GaIn₆N₇ [R3] (uniaxially strained by +2.4% along [11̄00], zero transverse strain) was studied in GFN1-xTB (tight binding), where its energy relative to the unstrained cell equals 3.732 meV/atom and its uniaxial stress, positive in tension equals 2.951 GPa.
SnGe [Amm2] (uniaxial strain ε = -1% along [100]) was studied in DFT-LDA (remark: doubtful), where its energy relative to the unstrained cell equals 0.785 meV/atom.
Ir₂RuWO₈ [Cmm2] (uniaxial strain ε = +1% along [100]) was studied in PET-MAD-S 1.6 (machine-learned potential), where its energy relative to the unstrained cell equals 1.429 meV/atom and its uniaxial stress, positive in tension equals 4.089 GPa.
TaNi3 [Pmmn] (+1% uniaxial strain along [100]) was studied in EAM (force field), where its energy relative to the unstrained cell equals 0.910 meV/atom and its uniaxial stress, positive in tension equals 2.462 GPa.
NiMo₂ [I4/mcm] (ε_biax = +0.8% in the (001) plane) was studied in PET-OMAD-S (machine-learned potential), where its energy relative to the unstrained cell equals 2.088 meV/atom and its mean in-plane stress, positive in tension equals 3.031 GPa.
CaSiF₆ [R3̄] (uniaxial strain ε = -1% along [0001]) was studied in SevenNet-l3i5+D3(BJ) (machine-learned potential), where its energy relative to the unstrained cell equals 0.164 meV/atom and its uniaxial stress, positive in tension equals -0.386 GPa.
Within PET-OMat-S (machine-learned potential), Ti₂BN [Cmcm] (uniaxially strained by +3% along [010], zero transverse strain) is found to have an energy relative to the unstrained cell of 10.39 meV/atom and a uniaxial stress, positive in tension of 10.26 GPa.
Cr₄W₄Ta [I4/mmm] (biaxially strained by +2% in the (001) plane, cell otherwise fixed) was studied in r²SCAN (remark: doubtful), where its energy relative to the unstrained cell equals 22.21 meV/atom.